Simulation summary

Crystal	System	Method	Remark	ΔE_B(Si 2p) w.r.t. perfect bulk (initial-state approx., 1 atom, 4.7 Å from defect center) [eV]	Average change in silicon 2p binding energy from its perfect-crystal value for 2 atoms 4.8 Å from the defect center (initial-state approximation) [eV]
diamond cubic elemental silicon	substitutional zinc atom paired with a lithium interstitial, charge state -1	r²SCAN	such values missed their lab check; one k-point can split like atoms by about 0.3 eV; the frozen core may make Si's shifts 10 to 20% too large	-0.42	-0.42